DFT results

Re2O4Cl5 (P1), -0.75% biaxial strain in the (001) plane | rev-vdW-DF2 | largest on-site spin moment: 0.707 μB | energy relative to the unstrained structure: 0.356 meV atom⁻¹ | average in-plane normal stress (+ tensile, − compressive): -0.161 GPa